compound	symmetry	system	theory	remark	result
Cs2NaTiCl6 (cesium sodium titanium chloride)	Fm-3m, no. 225	pressurized to 6 GPa	GGA-PBEsol	-	volume per atom 23.2 Å3/atom
SrZnSi2O6	R-3, no. 148	-	HSE	-	CBM effective mass 0.53 m₀
C16H14IN3S2	P1, no. 1	-	r²SCAN+D3(BJ)	-	lattice parameter along the a axis 4.017 angstrom; b lattice parameter 7.756 angstrom; c 13.10 angstrom; volumetric mass density 1.812 g/cm3; average nearest-neighbor distance 1.219 angstrom; smallest first-neighbour distance of hydrogen 1.074 angstrom
rock-salt TiC	Fm-3m	+0.5% uniaxial strain along [110]	GGA-PBEsol	-	average DOS within approximately ±0.2 eV of the Fermi level 0.150 states/eV per atom; elastic strain energy 0.317 meV atom⁻¹; uniaxial stress (tension positive) 2.150 GPa; average Fermi velocity 5.557 10⁵ m/s
Re2GaC (rhenium gallium carbide)	P6_3/mmc, no. 194	-	GGA-PBEsol	-	volume per atom 12.3 Å3/atom
Li2SnI4 (lithium tin iodide)	P1, no. 1	P1 ordering, 38% unlike pairs	r²SCAN	-	theoretical electronic band gap 1.92 eV
TaCu5	P-62m	-	EAM (force field)	-	volume per atom 12.4 Å3/atom
Ca2CuF8 (calcium copper fluoride)	C2/m, no. 12	+3% biaxial (010) strain at constant perpendicular cell length	GGA-PBEsol	-	highest spin magnetic moment among all atomic sites 0.495 μB; elastic strain energy 10.36 meV atom⁻¹; direction-averaged in-plane stress σip (positive for tension) 4.693 GPa
ordered ZrSe1.25S0.75	Pm, no. 6	-	rVV10	-	bulk modulus 35 GPa
Ga4Al2As3Sb3	P3m1	-3% biaxial strain in the (0001) plane	r²SCAN	-	elastic strain energy 21.97 meV atom⁻¹; direction-averaged in-plane stress σip (positive for tension) -4.694 GPa
Sn5Si8C	R3m, no. 160	-	LDA	-	volume per atom 22.5 Å3/atom
Sr2ZrTiO6 (strontium zirconium titanium oxide)	P4/mmm, no. 123	-	LDA	-	formation energy from the elements -3.57 eV/atom
Ga3TiSn2N2 (gallium titanium tin nitride)	P3m1, no. 156	lattice fixed to that of Sc3TiSn2N2	HSE	-	average DOS within approximately ±0.2 eV of the Fermi level 0.269 states/eV per atom
Lu2O2S (lutetium oxysulphide)	P-3m1, no. 164	-	MACE-MPA-0 (machine-learned potential)	-	volume per atom 15.3 Å3/atom
ordered Sn2.5Si0.5Pb2	Cm, no. 8	-	HSE	doubtful: it includes the strain energy of another functional's geometry	formation energy from the elements 0.19 eV/atom
IrRhZnAl intermetallic	P4_2/mmc, no. 131	-	rev-vdW-DF2	-	theoretical electronic band gap 0.00 eV